Calculated properties

Calculations on C on As's site next to a vacancy of As in zinc-blende GaAs (F-43m) (net spin 1 μB at charge +1 and 0 μB at charge 0) with DD-r²SCAN (remark: one charge is never the lowest (negative U); one vibration describes it poorly; such values missed their lab check) yield an effective phonon frequency ħΩ for charge state +1 in the +1/0 configuration coordinate diagram of 9 meV, a S (q = 0, from the q = +1 geometry) of 54, an effective phonon frequency ħΩ for charge state 0 in the +1/0 configuration coordinate diagram of 12 meV and a PL FWHM (0 K, electron capture, initial charge +1) of 0.13 eV.
With DD-r²SCAN, we obtain for V$_\text{Hf}$-H$_\text{i}$ in monoclinic hafnia (total spin moment of 0 μB in the -1 charge state and 1 μB in the -2 charge state, with a metastable structure in the -2 charge state) (remark: one charge is never the lowest (negative U); one vibration describes it poorly; such values missed their lab check) an effective phonon frequency ħΩ for charge state -1 in the -1/-2 configuration coordinate diagram of 89 meV, a S (q = -2, from the q = -1 geometry) of 130 and an effective phonon frequency ħΩ for charge state -2 in the -1/-2 configuration coordinate diagram of 33 meV.
With DFT-r2SCAN, we obtain for Be on Al's site in alpha-Al2O3 (R-3c) (net spin 2 μB at charge +1 and 1 μB at charge 0) (remark: such values missed their lab check) an effective phonon frequency ħΩ for charge state +1 in the +1/0 configuration coordinate diagram of 46 meV, an energy released on relaxing charge state 0 from the equilibrium geometry of charge state +1 to its own of 0.80 eV, a S (q = 0, from the q = +1 geometry) of 11, an effective phonon frequency ħΩ for charge state 0 in the +1/0 configuration coordinate diagram of 57 meV and a PL FWHM (0 K, electron capture, initial charge +1) of 0.58 eV.
Calculations on Ag$_\text{Hf}$ in HZO (Pc) (total spin moment of 2 μB in the +1 charge state and 1 μB in the 0 charge state, with a metastable structure in the 0 charge state) with DFT-r2SCAN (remark: the same atoms are lower as another defect; the spin is unsure; one charge would lose its carrier to a band; such values missed their lab check) yield an effective phonon frequency ħΩ for charge state +1 in the +1/0 configuration coordinate diagram of 21 meV, an energy released on relaxing charge state 0 from the equilibrium geometry of charge state +1 to its own of 0.80 eV, a S (q = 0, from the q = +1 geometry) of 21, an effective phonon frequency ħΩ for charge state 0 in the +1/0 configuration coordinate diagram of 29 meV and a PL FWHM (0 K, electron capture, initial charge +1) of 0.47 eV.
With DFT-r2SCAN, we obtain for Hg$_\text{Sn}$ in cassiterite (stannic oxide) (N↑ − N↓ equivalent to 1 μB at q = +1 and 2 μB at q = 0) (remark: one charge would lose its carrier to a band; such values missed their lab check) an effective phonon frequency ħΩ for charge state +1 in the +1/0 configuration coordinate diagram of 39 meV, an energy released on relaxing charge state 0 from the equilibrium geometry of charge state +1 to its own of 0.75 eV, a S (q = 0, from the q = +1 geometry) of 14, an effective phonon frequency ħΩ for charge state 0 in the +1/0 configuration coordinate diagram of 43 meV and a PL FWHM (0 K, electron capture, initial charge +1) of 0.51 eV.
Calculations on Zn$_\text{Ga}$-V$_\text{Ga}$ in IGZO (P2/m) (cation-ordered cell, M = 4 μB at charge +2, M = 3 μB at charge +1) with DFT-r2SCAN (remark: the same atoms are lower as another defect; one charge would lose its carrier to a band; depends on the cell's size; such values missed their lab check) yield an effective phonon frequency ħΩ for charge state +2 in the +2/+1 configuration coordinate diagram of 10 meV, an energy released on relaxing charge state +1 from the equilibrium geometry of charge state +2 to its own of 0.32 eV, a S (q = +1, from the q = +2 geometry) of 9.7, an effective phonon frequency ħΩ for charge state +1 in the +2/+1 configuration coordinate diagram of 11 meV and a PL FWHM (0 K, electron capture, initial charge +2) of 0.32 eV.
With DFT-r2SCAN, we obtain for Bi$_\text{La}$ in hexagonal lanthana (P-3m1) (N↑ − N↓ equivalent to 1 μB at q = +1 and 0 μB at q = 0) (remark: one charge is never the lowest (negative U); such values missed their lab check) an effective phonon frequency ħΩ for charge state +1 in the +1/0 configuration coordinate diagram of 30 meV, an energy released on relaxing charge state 0 from the equilibrium geometry of charge state +1 to its own of 0.73 eV, a S (q = 0, from the q = +1 geometry) of 17, an effective phonon frequency ħΩ for charge state 0 in the +1/0 configuration coordinate diagram of 34 meV and a PL FWHM (0 K, electron capture, initial charge +1) of 0.45 eV.